With HSE06 ΔSCF, we obtain for an O atom (bonded to 1 Hf at 2.06 Å and 2 In at 2.08 to 2.12 Å; 2.6 Å from the defect's centre; 0.5 Å into the amorphous HfO2 from the interface) at an O vacancy with added F (charge +1; 2.3 Å into the amorphous HfO2 from the interface) in a stack of a-HfO₂ on a-In₂O₃ (remark: atoms' shifts narrowly missed their lab check; one small model of the interface; includes this model's interface dipole) an O 1s core-level shift with respect to the mean binding energy in the interior of a-In₂O₃ without the defect of 0.64 eV.